Computed values

formula	symmetry	case	theory	remark	result
ordered TiSi0.5Ge0.5	#187	+2% biaxial strain in (11-20), no Poisson relaxation	LDA	-	average vF 2.830 10⁵ m/s; ΔE vs. the undeformed cell 11.72 meV atom⁻¹; mean in-plane normal stress in the tension-positive convention 5.484 GPa
Tl3Al	#187	external pressure of 2 GPa	LDA	-	average vF 9.089 10⁵ m/s
L1₂-ordered Pt3Ag	-	-	WC+SOC	-	average vF 3.756 10⁵ m/s
SnPb3	#156	-	LDA	-	average vF 4.354 10⁵ m/s
ordered Hf0.5Ti0.5N	#187	-	PBEsol	doubtful	average vF 4.263 10⁵ m/s
Pt2CuAl	#123	uniaxially strained by +2.4% along [001]	r2SCAN+rVV10	doubtful	average vF 5.864 10⁵ m/s
Mo2IrCo	#156	-	r2SCAN	-	average vF 3.989 10⁵ m/s; spin polarization near the Fermi level -14.89 %; maximum local spin moment 1.631 Bohr magnetons
PbSnNCl	#160	-	r2SCAN+D3(BJ)	doubtful	average vF 4.972 10⁵ m/s
CoSe	#194	uniaxially strained by -3.6% along [0001]	r2SCAN	doubtful	average vF 3.014 10⁵ m/s
CoMo	Pm-3m	-	AM05	doubtful	average vF 2.842 10⁵ m/s
PbSiGe2	P3m1	+1.5% biaxial strain in the (0001) plane, other dimensions held	PBE	doubtful	average vF 3.624 10⁵ m/s
MnFeSe2	#164	-2.4% strain along the [0001] axis, no transverse cell relaxation	optB88-vdW	-	average vF 2.914 10⁵ m/s; maximum local spin moment 3.697 Bohr magnetons
ZrTe	Fm-3m	-	WC	doubtful	average vF 6.058 10⁵ m/s
TiVMnFe	#99	external pressure of 5 GPa	PBEsol	-	average vF 3.594 10⁵ m/s
ZrN	#194	-	LDA (VWN)	doubtful	average vF 4.638 10⁵ m/s
L11 NiCu	#166	+2% biaxial strain parallel to (0001)	LDA	-	average vF 3.336 10⁵ m/s; maximum local spin moment 0.000 Bohr magnetons
V2MoRu	#225	external pressure of 3 GPa	PBEsol	doubtful	average vF 3.166 10⁵ m/s
MoIrSi	#216	at the lattice parameters of MoCoSi	PBE	doubtful	average vF 4.351 10⁵ m/s
AuIn	Fm-3m	-	PBE+D3	doubtful	average vF 13.21 10⁵ m/s
BiSi3	#229	-	rSCAN	doubtful	average vF 9.392 10⁵ m/s
ZrSe2	#225	-	LDA	-	average vF 3.523 10⁵ m/s
AgIn2N	#123	-	PBE+D3(BJ)	doubtful	average vF 3.567 10⁵ m/s
AlCu	#59	-	PBEsol	doubtful	average vF 8.025 10⁵ m/s
ordered TiSe0.5S0.5	#25	-	PBE	-	average vF 2.096 10⁵ m/s
delta-NbN	-	-	PW91	doubtful	average vF 7.772 10⁵ m/s
HoAs	Fm-3m	+3% biaxial strain in the (110) plane	revTPSS	not the ground state	average vF 1.302 10⁵ m/s; maximum local spin moment 3.731 Bohr magnetons
GaAlNAs	#156	-2.4% biaxial strain parallel to (0001)	RPBE	doubtful	average vF 4.524 10⁵ m/s
hexagonal close-packed Rh	-	uniaxially strained by +0.5% along [0001]	PBE	doubtful	average vF 3.690 10⁵ m/s
HfTiGe2	Amm2	+1% biaxial strain in the (001) plane	PBE	doubtful	average vF 3.840 10⁵ m/s
TiAl2	#225	-	WC	-	average vF 4.053 10⁵ m/s
W2Cr	P-3m1	-	PBEsol	doubtful	average vF 4.955 10⁵ m/s
AgInOS	#156	-	LDA	doubtful	average vF 2.911 10⁵ m/s